Computed values

compound & symmetry & system & method & result \\
\hline
YbCuAl$_{2}$ & R$\bar{3}$m, No. 166 & - & r²SCAN & enthalpy of formation -0.43 eV per atom \\
PbU2O4F4 & C2/m & - & r2SCAN+rVV10 & shear modulus G 36 GPa; E-modulus 94 GPa \\
CdCr2Te4 & Fd-3m & - & r²SCAN & maximum on-site magnetic moment 3.18 μB; magnetization 0.35 T; lowest energy among non-FM spin configurations, referenced to FM 18 meV per magnetic atom \\
KCu$_{2}$VS$_{4}$ & P$\bar{4}$2m, No. 111 & - & PBE & net magnetic moment μ 0.00 μB per atom \\
Ni$_{3}$Pt$_{5}$Al$_{8}$ & Pm$\bar{3}$m, No. 221 & - & PBE & D$_{calc}$ 10.26 g cm⁻³; energy above the convex hull of competing phases 64 meV atom⁻¹; cohesive energy 5.17 eV per atom; Fermi-level density of states 0.37 per eV per atom \\
GeSb4Te4 & P-3m1 & - & vdW-DF3-opt2 & enthalpy of formation -0.08 eV per atom \\
Cs$_{2}$PtTe$_{2}$ & Immm, No. 71 & start: HSE06 & G0W0 from HSE06 & minimum direct G0W0 band gap (HSE06 starting point) 2.86 eV; E$_{g}$^dir − E$_{g}$ (HSE06+G0W0) 0.57 eV \\
U$_{2}$Mn$_{3}$FeGe$_{4}$ & P4/nmm, No. 129 & - & r²SCAN & D$_{calc}$ 9.08 g cm⁻³; energy above the convex hull of competing phases 19 meV atom⁻¹; cohesive energy 4.43 eV per atom; Fermi-level density of states 0.61 per eV per atom \\
CeMg8Ni & P4/m & - & r²SCAN & enthalpy of formation 0.01 eV per atom \\
Cu3PS4 & P63mc & - & HSE06 & calculated smallest valence-to-conduction band separation at the same k-point 1.76 eV \\
Rb3Rh & Fm-3m & - & r2SCANh & net magnetic moment μ 0.00 μB per atom \\
RbNbS3 & P63mc & - & HSEsol & net magnetic moment μ 0.00 μB per atom \\
Ti3Re3Si2B & P-62m & - & r²SCAN & cell volume per atom 13.4 A^3/atom \\
Sc3NiSi6 & Amm2 & - & r²SCAN & D$_{calc}$ 3.72 g cm⁻³; energy above the convex hull of competing phases 39 meV atom⁻¹; cohesive energy 5.10 eV per atom; Fermi-level density of states 0.40 per eV per atom \\
Co$_{2}$FeCl$_{6}$ & Pnnm, No. 58 & - & r2SCAN+U+rVV10 & cell volume per atom 20.2 A^3/atom \\
Rh$_{10}$Pt$_{2}$As$_{3}$ & Cmmm, No. 65 & - & r²SCAN & shear modulus G 83 GPa; E-modulus 222 GPa \\